Formula	Space group	Case	Method	Specific surface energy [J m-2]
(100) NbNiB2 surface	Pnma	outermost layer half a plane of Ni, subsurface Nb	r2SCAN	3.15
(20-1) FeNi3 surface	C2/m	outermost layer half a plane of Fe, subsurface Ni	r2SCAN	2.50
(100) fluorite-type AuIn2 surface	-	outermost layer half a plane of Au, subsurface 2 In	r2SCAN	0.75
(1-10) Na2ZrGe2O7 surface	P-1	outermost layer O, subsurface O and Na	r2SCAN	0.76